{"compound": "a shorted capacitor of tetragonal (P4mm) BaTiO3 (001) on SrO-ended SrRuO3(001) and under Ir(001)", "system": "17 cation planes thick, ending in TiO2, cubic perovskite SrRuO3 and fcc Ir strained to fit the film, abrupt single-domain model, polarized away from the top interface, at the interface that the polarization points toward", "method": "r²SCAN+rVV10", "remark": "not checked against measurements", "interfacial Ti–Sr contact density (Ti in the film, Sr in the electrode) [per nm²]": 25.4, "smallest interatomic separation between film-side Ti and electrode-side Sr [Å]": 3.41, "mean separation of film Ti and electrode Sr atoms in contact across the interface [Å]": 3.41, "interfacial Ba–Sr contact density (Ba in the film, Sr in the electrode) [per nm²]": 6.4, "smallest interatomic separation between film-side Ba and electrode-side Sr [Å]": 3.99, "mean separation of film Ba and electrode Sr atoms in contact across the interface [Å]": 3.99}